- LaNi2Si2 (I4/mmm): r2SCAN (remark: doubtful) density 6.377 g/cm3, avg. NN distance r<sub>NN</sub> 2.500 Å, a-axis lattice constant 4.101 Å, average distance from the Ni site to its 4 nearest neighbors 2.333 Å [lab value: a = 4.111, c = 9.69 Å (BaAl4 type)]
- Co2Si (Fm-3m), -1% biaxial strain in the (001) plane: r2SCAN density 6.855 g/cm3, avg. NN distance r<sub>NN</sub> 2.256 Å, minimum first-shell distance around Si 2.256 Å, distance from Si to its farthest first-shell neighbor 2.256 Å, ε<sub>zz</sub> (z normal to the (001) plane) 1.095 % [lab value: unstrained Co2Si (Pnma): density = 7.28 g/cm³ (273 K)]
- Ca<sub>2</sub>La<sub>2</sub>IrRu<sub>3</sub>Sn<sub>4</sub> (Fmm2, #42): r2SCAN density 7.529 g/cm3, avg. NN distance r<sub>NN</sub> 2.811 Å, a-axis lattice constant 9.119 Å, cell length b 9.141 Å, c-axis length 14.06 Å, avg. distance from Ru to its 4 NNs 2.685 Å
- NbO2 (C2/m): r2SCAN density 5.251 g/cm3, avg. NN distance r<sub>NN</sub> 1.961 Å, a-axis lattice constant 11.95 Å, cell length b 4.079 Å, c-axis length 6.717 Å, cell angle beta (conventional cell) 105.3 ° [lab value: NbO2 (I41/a): density = 5980 kg/m³]
- AlGaAsSb (R3m): r2SCAN density 4.660 g/cm3, avg. NN distance r<sub>NN</sub> 2.518 Å, a-axis lattice constant 4.197 Å, c-axis length 20.56 Å, average distance from the Ga site to its 4 nearest neighbors 2.568 Å
- KPN2 (Fd-3m): HSE06 density 3.194 g/cm3, avg. NN distance r<sub>NN</sub> 1.973 Å, a-axis lattice constant 7.417 Å, average distance from the K site to its 20 nearest neighbors 3.130 Å
- Au2PdCuIn2 (C2): PBEsol density 12.61 g/cm3, avg. NN distance r<sub>NN</sub> 2.658 Å, a-axis lattice constant 8.487 Å, cell length b 5.644 Å, c-axis length 5.186 Å, cell angle beta (conventional cell) 122.7 °
- Rb<sub>2</sub>NaRhI<sub>6</sub> (P-3m1, #164): r2SCAN density 4.147 g/cm3, avg. NN distance r<sub>NN</sub> 2.969 Å, a-axis lattice constant 8.034 Å, c-axis length 7.581 Å, nearest-neighbor distance averaged over I atoms 2.714 Å
- Ru<sub>3</sub>Ga (Fm-3m, #225): r2SCAN density 11.06 g/cm3, avg. NN distance r<sub>NN</sub> 2.629 Å, a-axis lattice constant 6.072 Å, average distance from the Ru site to its 8 nearest neighbors 2.629 Å
- ordered RbNa<sub>0.5</sub>Li<sub>0.5</sub>Se (P-4m2, #115): PBEsol density 3.506 g/cm3, avg. NN distance r<sub>NN</sub> 3.034 Å, a-axis lattice constant 4.720 Å, c-axis length 7.628 Å, average distance from the Rb site to its 9 nearest neighbors 3.517 Å
- RuCu2Al2 (P3m1): r2SCAN density 6.529 g/cm3, avg. NN distance r<sub>NN</sub> 2.461 Å, a-axis lattice constant 3.999 Å, c-axis length 5.181 Å, average distance from the Ru site to its 11 nearest neighbors 2.604 Å
- Al<sub>2</sub>TaC<sub>3</sub> (P-3m1, #164): PBEsol density 7.372 g/cm3, avg. NN distance r<sub>NN</sub> 2.154 Å, a-axis lattice constant 3.066 Å, c-axis length 7.500 Å, average distance from the Al site to its 6 nearest neighbors 2.164 Å
- HgZn4S3Te2 (Imm2): HSE06 density 5.522 g/cm3, avg. NN distance r<sub>NN</sub> 2.460 Å, a-axis lattice constant 4.092 Å, cell length b 4.123 Å, c-axis length 29.00 Å, average distance from the Hg site to its 4 nearest neighbors 2.675 Å
- TiRuSi (Pnma): r2SCAN density 6.783 g/cm3, avg. NN distance r<sub>NN</sub> 2.486 Å, a-axis lattice constant 6.124 Å, cell length b 3.974 Å, c-axis length 7.123 Å, average distance from the Ru site to its 12 nearest neighbors 2.723 Å
- V4N3 (I4/mmm): r2SCAN density 6.219 g/cm3, avg. NN distance r<sub>NN</sub> 2.006 Å, a-axis lattice constant 4.061 Å, c-axis length 7.957 Å, V-site bond distance averaged over the first neighbor shell 2.021 Å
- ordered ZrS<sub>0.5</sub>TeSe<sub>0.5</sub> (Cm, #8): r²SCAN+D3(BJ) density 5.440 g/cm3, avg. NN distance r<sub>NN</sub> 2.692 Å, avg. distance from Se to its 3 NNs 2.675 Å, avg. distance from Te to its 3 NNs 2.917 Å
- LiAsF<sub>6</sub> (Fm-3m, #225): HSE06 density 3.009 g/cm3, avg. NN distance r<sub>NN</sub> 1.770 Å, a-axis lattice constant 7.561 Å, average distance from the As site to its 6 nearest neighbors 1.730 Å
- ordered Zr<sub>0.5</sub>Ti<sub>0.5</sub>PdCuAl (P-4m2, #115): r2SCAN density 7.361 g/cm3, avg. NN distance r<sub>NN</sub> 2.660 Å, a-axis lattice constant 4.369 Å, c-axis length 6.298 Å, average distance from the Zr site to its 14 nearest neighbors 2.908 Å
- Ba2AgSb (R3m): r2SCAN density 4.699 g/cm3, avg. NN distance r<sub>NN</sub> 3.468 Å, a-axis lattice constant 4.999 Å, c-axis length 24.71 Å, average distance from the Sb site to its 6 nearest neighbors 3.422 Å
- Ga<sub>2</sub>BAs<sub>3</sub> (Imm2, #44): r2SCAN density 5.348 g/cm3, avg. NN distance r<sub>NN</sub> 2.213 Å, a-axis lattice constant 3.773 Å, cell length b 11.37 Å, c-axis length 5.430 Å, As-site bond distance averaged over the first neighbor shell 2.246 Å
- GaZn<sub>5</sub> (P-3m1, #164): PBEsol density 7.463 g/cm3, avg. NN distance r<sub>NN</sub> 2.674 Å, a-axis lattice constant 2.812 Å, c-axis length 12.88 Å, average distance from the Zn site to its 12 nearest neighbors 2.747 Å
- CaSiO<sub>2</sub>S (P4mm, #99): r2SCAN density 3.285 g/cm3, avg. NN distance r<sub>NN</sub> 1.978 Å, a-axis lattice constant 3.475 Å, c-axis length 5.534 Å, average distance from the Si site to its 4 nearest neighbors 1.805 Å
- ordered AlTa<sub>0.5</sub>Nb<sub>0.5</sub>O<sub>4</sub> (Immm, #71): r2SCAN density 6.113 g/cm3, avg. NN distance r<sub>NN</sub> 1.939 Å, a-axis lattice constant 5.974 Å, cell length b 6.380 Å, c-axis length 6.497 Å, avg. distance from Nb to its 6 NNs 1.981 Å
- Sr<sub>2</sub>K<sub>2</sub>AsPO<sub>8</sub> (Amm2, #38): r2SCAN density 3.677 g/cm3, avg. NN distance r<sub>NN</sub> 1.889 Å, a-axis lattice constant 7.857 Å, cell length b 5.800 Å, c-axis length 9.657 Å, K-site bond distance averaged over the first neighbor shell 2.702 Å